Calculated properties

crystal & symmetry & system & functional & remark & result \\
\hline
ordered AlP₀.₂As₀.₂Sb₀.₆ & R3m, #160 & - & r²SCAN & - & computed maximum gap around the Fermi energy 0.785 eV; computed gap between the highest occupied and lowest unoccupied levels 0.785 eV \\
O₇SeTe₂ & - & vanadium substitutional on tellurium in a sheet, 1 in 8 & HISS & doubtful & conduction band minimum below the vacuum level 5.56 eV \\